At the HSE03 level, monoclinic intermetallic Ga$_{5}$Al$_{7}$ in C2/m, No. 12 shows a theoretical E$_{g}$ of 0.00 eV.

At the DFT (r2SCAN) level, the (110) surface of CaLaZn in I4mm (5.1 Å film) shows a theoretical E$_{g}$ of 0.00 eV.

At the HSE06+D3(BJ) level, HfZrTiVTe8 in No. 8 shows a theoretical E$_{g}$ of 0.00 eV.

At the SG4 level, a (101)-oriented tetragonal intermetallic Zr$_{4}$IrPt surface in P4/mcc, No. 124 (t$_{film}$ = 8.4 Å) shows a theoretical E$_{g}$ of 0.00 eV.